Calculations on Al4GaInPd4 [C2/m] (ε_[001] = -2%, uniaxial) with CHGNet 0.3.0 (machine-learned potential) (remark: doubtful: it relaxed to a cell whose proportions differ from the given one's by over 8%) yield an energy relative to the unstrained cell of 0.892 meV/atom and a uniaxial stress, positive in tension of -0.252 GPa.